formula & symmetry & system & theory & remark & result & measured \\
\hline
SrHfO3 (strontium hafnate) & R-3c, no. 167 & neutral antisite Sr on the Hf sublattice, 40-atom cell & r2SCAN & - & calculated widest gap in the density of states around E_F 4.164 eV; calculated gap between the highest occupied and lowest unoccupied levels 0.000 eV & undoped SrHfO3 (cubic perovskite, Pm-3m): band gap = 6.1 eV \\
ZrPd2Cu & Pmmn, no. 59 & (100) slab, 4.6 Å film & MACE-MPA-0 (machine-learned potential) & - & surface formation energy 1.3 J m-2 & - \\
Ti2MnIn & P4/mmm, no. 123 & (110) slab, 8.5 Å film & r2SCAN & - & surface formation energy 1.8 J m-2 & - \\
Ca4GaP & P4/mmm & - & LDA & - & bulk elastic modulus 38 GPa & - \\
Mg14YSn & Amm2, no. 38 & neutral C interstitial, 32-atom cell & PBEsol & - & average DOS within approximately ±0.4 eV of the Fermi level 0.421 states/eV per atom & - \\
SnC2O4 (tin(II) oxalate) & C2/c, no. 15 & Pb on the Sn site, 1 in 6 & r²SCAN+rVV10 & - & lattice parameter along the a axis 10.26 Å; b 5.406 Å; average distance from the impurity site to the 4 nearest atoms 2.434 Å; ΔV_atom/V_atom -0.771 % & - \\
La6As2SbP3 & C2/m & - & MACE-MPA-0 (machine-learned potential) & - & formation energy from the elements -1.5 eV/atom & - \\
pyrite-type rhodium dioxide & - & (110) slab, 6.8 Å film & mBEEF & - & work function 5.9 eV & - \\
Ag5In & P-62m, no. 189 & Pb on the In site, 1 in 6 & vdW-DF2 & - & average DOS within approximately ±0.4 eV of the Fermi level 0.287 states/eV per atom & - \\
SrPtCuAs2 & P4/nmm, no. 129 & - & r²SCAN+SOC & doubtful: it includes the strain energy of another functional's geometry & formation energy from the elements -0.8 eV/atom & - \\
SiC2N4 & Pn-3m, no. 224 & - & SCAN+rVV10 & - & threshold energy for strong absorption (10 per micrometer) 5.007 eV; 589 nm reflectivity 6.541 %; real refractive index (589 nm) 1.687; extinction coefficient k at 589 nm 0.000; real refractive index (193 nm) 1.609; extinction coefficient k at 193 nm 1.169 & - \\
Ge4S6SeTe & R3m, no. 160 & - & r2SCAN & - & average DOS within approximately ±0.4 eV of the Fermi level 0.242 states/eV per atom & - \\